Calculated properties

compound & symmetry & functional & formation energy [eV/atom] \\
\hline
GeBi3SbS7 & P3m1 & LDA & -0.36 \\
SnSi3O8 & P3m1 & PBEsol & -2.38 \\